Formula & Space group & Theory & Remark & Energy of mixing from Ag4Sn and Au4Sn in the I4/m structure [meV/atom] \\
\hline
monoclinic Ag3AuSn & Cm, No. 8 & r2SCAN meta-GGA & doubtful & -38.60 \\